First-principles data

With DFT-PBEsol, we obtain for SrPd<sub>4</sub>O<sub>5</sub> (I4/m) a bulk modulus of 141 GPa. Calculations on the (102) surface of Co5Si (Pmmn) with DFT-r2SCAN yield a work function of 4.96 eV. With DFT-r2SCAN, we obtain for Cu5CdV2O12 (Pn-3) a bulk modulus of 208 GPa. Calculations on the (101) surface of CaRh<sub>3</sub>Ge<sub>2</sub> (Imma) with DFT-r2SCAN yield a surface energy of 1.47 J/m². Calculations on CaFe2O4-type CaGa<sub>2</sub>O<sub>4</sub> with G0W0 with spin-orbit coupling yield a theoretical band gap of 5.65 eV. Calculations on LuAg<sub>3</sub>Sc<sub>2</sub>S<sub>6</sub> (P31m) with DFT-r2SCAN yield a volume of 21.4 Å³ per atom. Calculations on BaUO<sub>4</sub> (Pbcm) with DFT-HSE06 yield a theoretical least direct gap of 4.04 eV. With DFT-r2SCAN, we obtain for ZrTaN2 (P63/mmc) a bulk modulus of 306 GPa. With DFT-r2SCAN, we obtain for the (20-21) surface of TiNiSi (P-62m) a work function of 4.39 eV. Calculations on TiMoN<sub>2</sub> (Pmmn) with DFT-r2SCAN yield a formation energy of -1.19 eV per atom. Calculations on the (411) surface of Al8Ge (I4/mmm) with DFT-r2SCAN yield a work function of 4.21 eV. Calculations on the (010) surface of NiZn3 (Cm) (no spin) with DFT-r2SCAN yield a work function of 4.68 eV. Calculations on the (01-18) surface of BaAlC (R-3m) with r2SCAN+rVV10 yield a surface energy of 0.69 J/m². With DFT-HSE06, we obtain for Hf5Pt2Cu3In3Sn2 (Cm) a theoretical least direct gap of 0.62 eV and a theoretical band gap with spin-orbit coupling of 0.36 eV. Calculations on the (301) surface of BaVO<sub>3</sub>Cl (Pnma) with r2SCAN+rVV10 yield a surface energy of 0.63 J/m². With DFT-HSE06, we obtain for Bi2TiO5 (P21) a theoretical band gap of 2.96 eV. Calculations on a neutral Bi vacancy in Bi<sub>3</sub>SbTe<sub>6</sub> (P2<sub>1</sub>/m) with r2SCAN+rVV10 yield a change of the net moment by a vacancy of 0.00 μB. With DFT-HSE06, we obtain for Th<sub>2</sub>CdZnAs<sub>2</sub>N<sub>2</sub> (R3m) a theoretical band gap of 1.18 eV. With DFT-r2SCAN, we obtain for the (130) surface of Tb<sub>15</sub>P<sub>14</sub> (I4/m) a work function of 3.61 eV. With B3LYP, we obtain for Ba<sub>15</sub>LaAcSn<sub>15</sub>O<sub>48</sub> (P1) (treated as non-magnetic) a theoretical band gap of 2.86 eV. With DFT-r2SCAN, we obtain for the (211) surface of MgNi<sub>2</sub>Ge (Pnma) (treated as non-magnetic) a work function of 4.41 eV. Calculations on Ca<sub>2</sub>Cd<sub>15</sub>Al<sub>2</sub>Si<sub>6</sub>O<sub>32</sub> (P-1) with DFT-r2SCAN yield a shear modulus of 38 GPa and a Young's modulus of 103 GPa. With DFT-r2SCAN, we obtain for interstitial O in Ba2CeCu4O8 (Cmmm) a binding energy of one added O atom of 0.27 eV, a volume that one added O atom takes up of 3.1 Å³, a change of the cell's net moment with one O atom added of 0.00 μB and a size of the change of volume on adding one O atom of 3.1 Å³. Calculations on ZnBeGe<sub>2</sub>N<sub>4</sub> (Pmn2<sub>1</sub>) with DFT-HSE06 yield a volume of 10.2 Å³ per atom.